DFT results

An O atom (bonded to 2 In and 1 Ga; to 3 In and 1 Ga without the defect; 2.69 Å from the defect) at an O vacancy holding two H (charge 0; as two H on metals; the missing O was bonded to 2 In and 1 Ga; nearest metals Ga at 1.9 Å, In at 2.3 Å, In at 2.3 Å, In at 3.5 Å and Zn at 4.0 Å) in low-density amorphous structure of InGaZnO4 at 4.75 grams per cubic centimetre was studied in DFT (r2SCAN) (remark: such values missed their lab check; a learned potential made the glass), where its C_Q(¹⁷O) equals 4.29 MHz and its η (EFG) equals 0.86.